Compound	System	Method	Remark	Binding energy (positive if bound) relative to interstitial F 5.0 Å into the amorphous InGaZnO4 (Fermi level at the VBM of amorphous InGaZnO4) [eV]	Binding energy (positive if bound) relative to interstitial F 5.0 Å into the amorphous InGaZnO4 (Fermi level at mid-gap of amorphous InGaZnO4) [eV]
Al substituting for Ga, with F added, near the a-HfO₂/a-InGaZnO₄ interface	z = 2.9 Å into amorphous InGaZnO₄, with z = 0 at interface 1	HSE06 hybrid DFT	one site in one model; not checked against measurements	0.93	0.45